Calculated properties

Q: What does DFT-r2SCAN give for AgSn (space group Cmcm)?
A: The N(E) within ~0.2 eV of EF is 0.357 states/eV per atom and the Fermi velocity averaged over the Fermi surface is 10.70 10⁵ m/s.